Calculated properties

EAM (force field) run on TaW2Mo8 (space group C2/m), (110) surface, 8.3 Å film finished: surface energy γ = 2.7 J/m²
r2SCAN+SOC run on monoclinic InBiS2(010) slab (space group No. 12), 9.3 Å thin film (remark: doubtful: it includes the strain energy of another functional's geometry) finished: surface energy γ = 0.4 J/m²
GGA-PBEsol run on orthorhombic AuAg4In(100) slab (space group No. 65), 6.1 Å thin film finished: surface energy γ = 1.0 J/m²
SG4 run on tetragonal SrLa2Sn2(100) slab (space group No. 127), 9.0 Å thin film (remark: doubtful: it includes the strain energy of another functional's geometry) finished: surface energy γ = 0.9 J/m²
HISS run on monoclinic Zr6N5(110) slab (space group No. 12), 4.6 Å thin film (remark: doubtful: it includes the strain energy of another functional's geometry) finished: surface energy γ = 2.4 J/m²
HSE run on tetragonal ZrRh5Al4(101) slab (space group No. 123), 8.7 Å thin film (remark: doubtful: it includes the strain energy of another functional's geometry) finished: surface energy γ = 2.6 J/m²
GGA-PBEsol run on tetragonal Sc2HfIn3(110) slab (space group No. 123), 8.9 Å thin film finished: surface energy γ = 1.2 J/m²
HSE run on rhombohedral La4AsTe3(10-10) slab (space group No. 166), 6.4 Å thin film (remark: doubtful: it includes the strain energy of another functional's geometry) finished: surface energy γ = 0.9 J/m²
HISS run on tetragonal Mn2Fe5Al(100) slab (space group No. 139), 9.7 Å thin film (remark: doubtful: it includes the strain energy of another functional's geometry) finished: surface energy γ = 0.4 J/m²
SevenNet-l3i5 (machine-learned potential) run on monoclinic VNi5(110) slab (space group No. 12), 12.5 Å thin film finished: surface energy γ = 2.4 J/m²
PET-OMat-S (machine-learned potential) run on cubic VPt3(311) slab (space group No. 221), 7.0 Å thin film finished: surface energy γ = 2.0 J/m²
EAM (force field) run on tetragonal Pd2AuCu3(110) slab (space group No. 123), 6.4 Å thin film finished: surface energy γ = 1.4 J/m²
HSE run on AgZnVO4 (space group I-4), (100) surface, 7.6 Å film finished: surface energy γ = 0.4 J/m²
PET-OMat-S (machine-learned potential) run on tetragonal Y3ScAl4(110) slab (space group No. 123), 9.9 Å thin film finished: surface energy γ = 1.1 J/m²
HSE run on tetragonal Y5RhPd4(110) slab (space group No. 123), 7.3 Å thin film (remark: doubtful: it includes the strain energy of another functional's geometry) finished: surface energy γ = 1.1 J/m²
PET-OMAD-S+D3(BJ) (machine-learned potential) run on Ga2AlAs3 (space group C2), (100) surface, 6.0 Å film finished: surface energy γ = 1.0 J/m²